Calculated properties

rSCAN run on tetragonal RbClF (110) (I4/mmm), 8.4 Å film finished: ionization potential = 6.51 eV